DFT results

PBEsol predicts that Ta at the Σ11 (113)[1-10] symmetric tilt grain boundary of fcc Rh (one solute atom per 0.84 nm²) (remark: the same calculation in r2SCAN missed its lab check) has a ΔE_seg for the most stable segregation site, bulk Rh substitutional reference (negative = attractive) of -0.04 eV.